When neutral sulfur on the copper site (S_{Cu}) in orthorhombic ZrCuGaS3 in Cmcm, no. 63 (36-atom cell, chemical potentials of the pure elements) is calculated with DFT-HSE06 (remark: doubtful: it includes the strain energy of another functional's geometry), the E_form is 2.24 eV.

We ran DFT (LDA) on a neutral vacancy on the oxygen sublattice (V_{O}) in rhombohedral Sr2PtNiO6 in R-3, no. 148 (40-atom cell, chemical potentials of the pure elements) (remark: doubtful: it includes the strain energy of another functional's geometry) and found that its E_form is 1.84 eV.

When a neutral vacancy on the selenium sublattice (V_{Se}) (next to 2 Cd and 2 Zn) in orthorhombic Cd3ZnSSe3 in Amm2, no. 38 (32-atom cell, chemical potentials of the pure elements) is calculated with PET-OMAD-S (machine-learned potential), the E_form is 3.03 eV.

We ran SevenNet-0 (machine-learned potential) on neutral scandium on the aluminum site (Sc_{Al}) (site 3 of 4) in trigonal ScAl2N3 in P3m1, no. 156 (48-atom cell, chemical potentials of the pure elements) and found that its E_form is -0.27 eV.

When neutral magnesium on the titanium site (Mg_{Ti}) in cubic MgTi3C in Pm-3m, no. 221 (40-atom cell, chemical potentials of the pure elements) is calculated with DFT (LDA) (remark: doubtful: it includes the strain energy of another functional's geometry), the E_form is 1.47 eV.

We ran DFT-PBEsol on a neutral vacancy on the zinc sublattice (V_{Zn}) in hexagonal Ti3ZnN2 in P63/mmc, no. 194 (48-atom cell, chemical potentials of the pure elements) and found that its E_form is 2.50 eV.

When a neutral P-on-Ga antisite in Ga2Al3P3Sb2 in Imm2 (30-atom cell, from the pure elements) is calculated with DFT-HSE06 (remark: doubtful: it includes the strain energy of another functional's geometry), the E_form is 2.69 eV.

We ran DFT-r2SCAN on a neutral Pt vacancy (next to 1 Ge and 11 Pt) in Pt5Ge in C2/m (36-atom cell, Pt-rich) and found that its E_form is 0.71 eV.

When a neutral vacancy on the indium sublattice (V_{In}) (6-fold site) in trigonal Cu2In3 in P-3m1, no. 164 (supercell of 30 atoms, under indium-rich conditions) is calculated with DFT-PBEsol, the E_form is 0.62 eV.

We ran DFT-r2SCAN on neutral copper on the iridium site (Cu_{Ir}) in tetragonal IrCuO4 in I41md, no. 109 (24-atom cell, chemical potentials of the pure elements) and found that its E_form is 3.00 eV.

We ran MACE-MPA-0 (machine-learned potential) on neutral gallium on the aluminum site (Ga_{Al}) (site 4 of 4) in monoclinic Ga4Al4N7P in Cm, no. 8 (32-atom cell, chemical potentials of the pure elements) and found that its E_form is 1.78 eV.

We ran DFT-r2SCAN on a neutral interstitial hydrogen atom (H_{i}) in tetragonal BeCdHg6Se8 in P-42m, no. 111 (32-atom cell, chemical potentials of the pure elements) (remark: doubtful: it includes the strain energy of another functional's geometry) and found that its E_form is 1.29 eV.

When a neutral vacancy on the sulfur sublattice (V_{S}) in monoclinic HfTiS2Se2 in C2/m, no. 12 (36-atom cell, chemical potentials of the pure elements) is calculated with rVV10, the E_form is 2.85 eV.

We ran DFT-r2SCAN on a neutral Pt vacancy (site 4 of 5) in VCoPt14 in P4/mmm (32-atom cell, from the pure elements) and found that its E_form is 1.30 eV.

When neutral gallium on the magnesium site (Ga_{Mg}) (site 4 of 5) in tetragonal Mg14GaSn in P4/mmm, no. 123 (32-atom cell, chemical potentials of the pure elements) is calculated with DFT-r2SCAN, the E_form is -0.12 eV.

We ran DFT (LDA) on a neutral vacancy on the titanium sublattice (V_{Ti}) (3-fold site) in rhombohedral Ti8CN4 in R-3m, no. 166 (26-atom cell, chemical potentials of the pure elements) (remark: doubtful: it includes the strain energy of another functional's geometry) and found that its E_form is 3.38 eV.

We ran vdW-DF3-opt2 on a neutral vacancy on the tellurium sublattice (V_{Te}) (site 1 of 7) in monoclinic Mg2Hg5Te7 in Cm, no. 8 (42-atom cell, chemical potentials of the pure elements) (remark: doubtful: it includes the strain energy of another functional's geometry) and found that its E_form is 2.09 eV.

We ran DFT-PBEsol on a neutral C interstitial in HfZrCoSi2 in C2/m (30-atom cell, from the pure elements) and found that its E_form is 0.79 eV.

We ran PET-OMat-S (machine-learned potential) on a neutral Ga-on-C antisite in Hf2GaC in R3m (28-atom cell, from the pure elements) and found that its E_form is 4.28 eV.

We ran DFT-r2SCAN on neutral magnesium on the yttrium site (Mg_{Y}) (14-fold site) in tetragonal Mg2Y3Ag in P4/mmm, no. 123 (24-atom cell, chemical potentials of the pure elements) and found that its E_form is 0.33 eV.

When a neutral vacancy on the selenium sublattice (V_{Se}) (site 2 of 5) in trigonal SnPt2SSe5 in P3m1, no. 156 (36-atom cell, chemical potentials of the pure elements) is calculated with rev-vdW-DF2 (remark: doubtful: it includes the strain energy of another functional's geometry), the E_form is 2.07 eV.

We ran DFT-HSE06 on a neutral vacancy on the silicon sublattice (V_{Si}) in tetragonal BaAuIn2Si in I4mm, no. 107 (25-atom cell, chemical potentials of the pure elements) (remark: doubtful: it includes the strain energy of another functional's geometry) and found that its E_form is 1.13 eV.

When a neutral vacancy on the hafnium sublattice (V_{Hf}) in cubic Hf6In2N in Fm-3m, no. 225 (36-atom cell, chemical potentials of the pure elements) is calculated with DFT-HSE06 (remark: doubtful: it includes the strain energy of another functional's geometry), the E_form is 2.10 eV.

When a neutral Cu interstitial in Ba2Sr2Cu in P4/mmm (30-atom cell, from the pure elements) is calculated with vdW-DF3-opt1 (remark: doubtful: it includes the strain energy of another functional's geometry), the E_form is 0.07 eV.

We ran DFT (LDA) on neutral silicon on the magnesium site (Si_{Mg}) in tetragonal MgNiSi3 in I4mm, no. 107 (25-atom cell, chemical potentials of the pure elements) (remark: doubtful: it includes the strain energy of another functional's geometry) and found that its E_form is 1.35 eV.

We ran DFT-PBEsol on neutral silicon on the germanium site (Si_{Ge}) in cubic ordered Si0.5Sn0.375Ge0.125 in P-43m, no. 215 (32-atom cell, chemical potentials of the pure elements) and found that its E_form is 0.03 eV.

We ran r2SCAN+D3(BJ)-ATM on a neutral Nb interstitial in Ta7NbC4 in P3m1 (48-atom cell, from the pure elements) and found that its E_form is 8.38 eV.

When a neutral Pt interstitial in Sr2RuPt3Ge4 in P-4m2 (30-atom cell, from the pure elements) is calculated with r2SCAN+D3(BJ), the E_form is 1.68 eV.

We ran SOGGA11 on a neutral vacancy on the gold sublattice (V_{Au}) (site 3 of 3) in tetragonal Ba2Au4Ga3Sn in P-4m2, no. 115 (30-atom cell, chemical potentials of the pure elements) (remark: doubtful: it includes the strain energy of another functional's geometry) and found that its E_form is 1.53 eV.

We ran rev-vdW-DF2 on a neutral vacancy on the zirconium sublattice (V_{Zr}) (site 2 of 3) in rhombohedral Zr6NbC7 in R-3m, no. 166 (42-atom cell, chemical potentials of the pure elements) (remark: doubtful: it includes the strain energy of another functional's geometry) and found that its E_form is 8.34 eV.

When a neutral vacancy on the nitrogen sublattice (V_{N}) (site 2 of 3) in monoclinic Hf2Zr3C2N3 in Cm, no. 8 (30-atom cell, chemical potentials of the pure elements) is calculated with DFT-PBEsol, the E_form is 3.47 eV.

We ran rev-vdW-DF2 on a neutral vacancy on the tin sublattice (V_{Sn}) in monoclinic Cd2Sn2PSb3 in C2, no. 5 (32-atom cell, chemical potentials of the pure elements) (remark: doubtful: it includes the strain energy of another functional's geometry) and found that its E_form is 0.89 eV.